| compound | space group | case | functional | remark | result |
|---|---|---|---|---|---|
| the gas-phase protolysis MoCp2Cl2 + HCOOH → Mo(HCOO)CpCl2 + CpH | - | - | PBE0-D3(BJ)//ωB97X-D3(BJ) | the same calculation in ωB97M-V missed its lab check on activation energies | Δ‡H at 298 K (singlet PES, referenced to separated reactants) 129.0 kJ/mol |
| ZnF2(110) with one added ZnF2 unit | - | ligand transfer F* + HCl → Cl* + HF, which hands Cl to the added Zn atom (originally bonded to 5 F), 1.65 nm² cell | HSE06-D3(BJ)//r2SCAN+rVV10 | not checked against measurements; the product has a lower form | energy change from the most tightly bound state found to the separated products 0.95 eV |
| reaction Ru(C2H5)Cp(CO)2* + O* → Ru(C2H4)Cp(CO)2* + OH* on Ru(0001) | - | - | harmonic transition-state theory on RPBE//rev-vdW-DF2 | a ligand is bound by another atom than usual; an adsorbate's ring lies on the surface, and has nearly left its metal | log₁₀(k_−1/s⁻¹), reverse step, per site with θ = 1 for each reacting adsorbate, T = 300 °C -7.6 |
| fifth transition state in the aqueous cleavage of the Si-N bond of Si(NH2)2(OH)-NHSiH3 (a cluster model of silicon nitride) by acid hydrolysis with H3O⁺ | - | 4 further explicit waters, etchant at 1 mol/L, associative path; at this point: 3 H transfers | B3LYP-D4/C-PCM | - | interatomic distance r(Si-N) for the bond to the departing group 1.854 Å; magnitude of the imaginary wavenumber 713 cm^-1 |
| ruthenium dioxide | P4₂/mnm | rutile structure, uniaxial tensile stress along [110] | r2SCAN | run without spin, though a magnetic state lies lower at the highest stress; past the first instability in r2SCAN | min. phonon freq. (5% tensile strain, small-supercell q-points, excl. Γ acoustic modes, imaginary if < 0) -3.73 THz; min. phonon freq. (6.2% tensile strain, small-supercell q-points, excl. Γ acoustic modes, imaginary if < 0) -6.43 THz; min. phonon freq. (8.8% tensile strain, small-supercell q-points, excl. Γ acoustic modes, imaginary if < 0) -7.17 THz |
| normal As–As bond in the vicinity of the GaAs(001)/Al₂O₃ interface (GaAs with As termination) | - | 1.0 Å into the GaAs from interface 1, the upper As-terminated (001) face of GaAs against Al2O3, at a site bonded to 1 As + 2 Ga | r2SCAN | one site in one model; shallow levels aren't counted | stable charge state q for EF anywhere in the GaAs band gap 0.00 e |
| amorphous Ta2O5 with 4.7 OH per nm² | - | N atom (bonded to 2 C and Si, and to Ta of the surface) of intact adsorbed SiMe3(NMe2), coverage 0.79 per nm² | r2SCAN ΔSCF on r2SCAN+rVV10 geometries | not checked against measurements; one small patch, and a learned potential made the glass; the surface is metastable, as it has a lower form; at best metastable, as a reacted form is lower | ΔEB(N 1s) relative to N bound to one Si and 2 C in gaseous (CH3)3SiN(CH3)2 -0.32 eV; initial-state contribution to the N 1s core-level shift relative to N bonded to 2 C and Si in gas-phase SiMe3(NMe2) 1.22 eV; final-state (relaxation) part of the N 1s binding-energy shift vs N bound to 2 C and one Si in gaseous (dimethylamino)trimethylsilane -1.54 eV |
| NH₂ adsorbed on hydroxylated MgO(111) having 13.1 bridging OH/nm² | - | non-dissociative adsorption, θ = 1.09 nm⁻² | r2SCAN+rVV10 | - | net Bader charge of the adsorbate -0.03 e; vacuum-level change caused by the adsorbate 0.43 eV; modulus of the adsorbate's Hirshfeld-projected spin magnetic moment 0.96 μB |
| C diffusion along the Σ9 (221)[1-10] symmetric tilt grain boundary in fcc Ir | - | - | PBEsol | the same calculation in r2SCAN missed its lab check | carbon interstitial migration energy in the [1-10] direction 0.61 eV; carbon interstitial migration energy in the [11-4] direction 2.45 eV |
| α-alumina | R-3c | substitutional Be impurity at the Al site (Be(Al)), charge 0, spin 1/2, about C1 symmetry, nucleus: O with 3 Al at 1.87 to 2.00 Å, with the most spin | DD-PBE0 on HSE06 geometries | - | isotropic hyperfine parameter a for ¹⁷O -58.5 MHz; ¹⁷O dipolar hyperfine coupling T (A∥ = a_iso + 2T) -126 MHz; electric quadrupole interaction constant eQV_zz/h of O-17 -13.6 MHz; ∫(ρ↑ − ρ↓) dV over the atom's Voronoi cell 0.816 electrons |
| single sulfur adatom on a bare ZrN(100) surface | - | - | transition-state theory on rev-vdW-DF2 with r2SCAN+rVV10's prefactor | the same calculation in r2SCAN+rVV10 missed its lab check on barriers; the program warned about an electronic state | hop frequency per pathway in the easiest direction at 25 °C 1.3e+09 s⁻¹; hop frequency per pathway in the easiest direction at 100 °C 6.9e+09 s⁻¹; hop frequency per pathway in the easiest direction at 250 °C 4.8e+10 s⁻¹; hop frequency per pathway in the easiest direction at 400 °C 1.4e+11 s⁻¹ |
| unsupported (101) nanosheet comprising 8 cationic layers of m-HfO₂ (P21/c) | - | H₂O coverage of 3 per 41 Å² on each side | r2SCAN+rVV10 | the same calculation in HSE06 missed its lab check; sensitive to the arrangement of H; the k-mesh can miss a band edge | E_vac − E_VBM(bulk) averaged over both surfaces 6.08 eV |